Computed values

[r²SCAN] orthorhombic AlNi₂Tb₂ in #65: shear elastic modulus = 40 GPa, modulus of elasticity = 103 GPa
[r²SCAN] rhombohedral CuCo₈Hf₃ in #160: magnetic moment = 0.8 Bohr magnetons per atom
[r²SCAN+U+rVV10] triclinic Cr₂MgF₁₂ in #2: enthalpy of formation = -2.6 eV per atom
[r²SCAN+D4] orthorhombic Ge₂Te in #63: bulk modulus B = 33 GPa
[r²SCAN] Hf2CoAl3 in R-3m: bulk modulus B = 135 GPa
[r²SCAN] cubic SnSc₃C in #221: bulk modulus B = 108 GPa
[r²SCAN+rVV10] AgCuZnGeTe4 in I-4, (114) surface: surface energy σ = 0.5 J m-2
[r²SCAN] (100)-oriented cubic ordered Sr₀.₇₅Ca₀.₂₅O surface in #221 (remark: with the H2O and NH3 split): adsorption energy difference (H₂O minus NH₃) at a metal or metalloid cation site = -0.83 eV
[r²SCAN] hexagonal AlTi₂B₆ in #191, Cu in dilute solid solution: copper heat of solution = 1.50 eV, enthalpy of solution of Cu at saturation = 2.14 eV, lattice volume change per dissolved copper atom = 1.1 Å3, heat of solution at saturation minus that from the element = 0.63 eV
[r²SCAN] (301̄)-oriented monoclinic Mg₄Cu₈Ge₄PTe₁₅ surface in #8: surface energy σ = 0.4 J m-2
[r²SCAN] triclinic K₂ZnGeH₂S₄ in #2: bulk modulus B = 22 GPa
[HSE06] orthorhombic BaCsI₃ in #62: calculated band gap = 4.6 eV
[PBEsol] Hf4ZrC5 in I4/m, dilute Bi solute: bismuth heat of solution = 6.11 eV, enthalpy of solution of Bi at saturation = 6.13 eV, lattice volume change per dissolved bismuth atom = 23.4 Å3
[r²SCAN] triclinic Ti₆PrSb₇O₂₄ in #1: enthalpy of formation = -2.4 eV per atom
[r²SCAN] (101)-oriented orthorhombic GaIr₂Sm₂ surface in #71: work function Φ = 3.0 eV
[r²SCAN] TbNiSi2 in Cmcm (remark: 4f moments left out): magnetic moment = 0.0 Bohr magnetons per atom
[r²SCAN+rVV10] Al5O6(BO3) in Cmc21, (001) surface (remark: may be polar): surface energy σ = 1.5 J m-2
[r²SCAN+rVV10] MnCr2Se4 in C2/m: magnetic moment = 0.0 Bohr magnetons per atom
[r²SCAN+rVV10] geikielite (MgTiO3) in R-3, (01-12) surface: surface energy σ = 1.5 J m-2
[r²SCAN] monoclinic V₈CrSc₇O₃₂ in #5 (remark: the magnetic order is undecided): maximum atomic magnetic moment μ_max = 2.39 Bohr magnetons, magnetization = 0.07 T, energy of the lowest non-ferromagnetic order relative to the ferromagnetic state = 0.0 meV per magnetic atom
[r²SCAN] (010)-oriented orthorhombic Ga₅Pd₂Sc₅ surface in #71: surface energy σ = 1.3 J m-2
[band alignment (HSE06, as a correction to r²SCAN+rVV10)] (010)-oriented monoclinic BeZnSi₂N₄ surface in #7, against: TiO2 (remark: about 0.4 eV less on a face of like energy): hole barrier height from rutile TiO₂ (HSE06) = -1.00 eV, HSE06 minimum band offset relative to rutile TiO₂ = -1.00 eV
[r²SCAN] Ca2Rh3Sn5 in Cmc21, (100) surface (remark: perhaps lowered by a distortion): surface energy σ = 1.0 J m-2
[r²SCAN+rVV10] orthorhombic CuPt₃Sr₄ in #25: elongation of the equilibrium morphology = 1, equilibrium morphology flatness = 1.35, fraction of the Wulff shape covered by the predominant {hkl} family = 48 %, Wulff-averaged surface energy = 0.764 J m-2, formation energy of a 5-nanometer particle = -0.503 eV per atom, ECS sphericity = 0.88
[r²SCAN] (011̄5)-oriented rhombohedral ZrHf₂N₂ surface in #166: surface energy σ = 1.7 J m-2
[r²SCAN+rVV10] rhombohedral neptunyl fluoride (NpO₂F₂) in #166: D_calc = 6.74 g/cm3, formation energy with respect to competing phases = 11 meV per atom, E_coh = 5.72 eV per atom; vs experiment: density 6.41 g/cm³ (rhombohedral)
[HSE06] triclinic SnIn₈Zn₇P₈S₈ in #1: calculated band gap = 2.0 eV
[r²SCAN] monoclinic Ru₁₆SnBi₇O₄₈ in #8: bulk modulus B = 148 GPa
[r²SCAN] Ce3Rh4 in R-3: enthalpy of formation = -0.7 eV per atom
[HSE06] monoclinic ZnCu₂SiTe₃S in #8: calculated direct gap Eg^dir = 1.26 eV, calculated Eg (with SOC) = 1.01 eV
[G₀W₀@HSE06] cubic ordered InSb₀.₂₅As₀.₇₅ in #215, start: HSE06: smallest direct quasiparticle gap from G0W0 on top of HSE06 = 0.20 eV, smallest vertical gap relative to the band gap Eg, both from HSE06-based G₀W₀ = 0.00 eV
[HSE06+D3] Sn2Sb2Te4S in P-3m1: calculated band gap = 0.2 eV